Calculated properties

Task: estimate the HSE06 result for rhombohedral ScNiO$_3$ (No. 167).
Answer: magnetic moment per atom 0.20 μB per atom

Task: estimate the HSE06 result for orthorhombic MnPt$_2$Al (No. 65) (remark: not the ground state; without LO-TO splitting).
Answer: highest optical phonon frequency at Γ 283 1/cm